Calculated properties

WTaRh3Al7 (P312)
functional: PBE
average volume per atom: 15.3 Å^3/atom

TaWCN (Pmn2_1)
functional: LDA
mass density: 15.73 g/cm^3
average nearest-neighbor distance: 2.171 Å
lattice parameter a: 2.896 Å
b: 5.664 Å
lattice parameter c: 5.032 Å
⟨d⟩ from the Ta site to its 6 NNs: 2.197 Å

Cd5S3Se2 (I-4m2)
functional: Stillinger-Weber (force field)
average volume per atom: 25.9 Å^3/atom

Pb4SSe3 (Pm), pressure: 6 GPa
functional: optB88-vdW
calculated energy gap: 0.68 eV

intermetallic MnFePd6 (P4/mmm), -1.5% (001) biaxial strain
functional: PBEsol
electronic DOS in a window of about ±0.2 eV centered on the Fermi energy: 0.698 states/eV per atom
spin polarization ratio near the Fermi energy: -19.42 %
largest single-site spin moment (m_max): 3.786 μB
energy difference ΔE with respect to the unstrained lattice: 4.613 meV atom⁻¹
average in-plane stress (tensile positive): -3.568 GPa

HfZrC2 (Cm)
functional: PBE
electronic DOS in a window of about ±0.4 eV centered on the Fermi energy: 0.151 states/eV per atom

Li2TaVSe6 (R3)
functional: PBE
formation enthalpy: -0.71 eV per atom

ScInAlN3 (P4mm)
functional: rev-vdW-DF2
remark: doubtful: it includes the strain energy of another functional's geometry
formation enthalpy: -0.97 eV per atom

CdSnPAs (R3m), uniaxial strain ∥ [0001]: -2.4%, transverse dimensions constant
functional: PBEsol
electronic DOS in a window of about ±0.2 eV centered on the Fermi energy: 0.221 states/eV per atom
average electron speed at the Fermi level: 3.727 10⁵ m/s
energy difference ΔE with respect to the unstrained lattice: 4.824 meV atom⁻¹
uniaxial tensile stress (negative in compression): -2.311 GPa

chromium titanium hafnium nitride CrTiHfN3 (I4mm), +6.75% [110]/[001] shear strain
functional: PBEsol
electronic DOS in a window of about ±0.2 eV centered on the Fermi energy: 0.350 states/eV per atom
spin polarization ratio near the Fermi energy: -7.87 %
largest single-site spin moment (m_max): 2.096 μB
energy difference ΔE with respect to the unstrained lattice: 16.56 meV atom⁻¹
τ: 7.970 GPa

indium aluminum nitride InAl2N3 (Cc)
functional: revPBE
me*: 0.24 m₀

intermetallic Ni2AgCu (Fm-3m)
functional: PET-OMat-S (machine-learned potential)
min. optical phonon freq. at Γ (imag. as negative): 162.7 cm⁻¹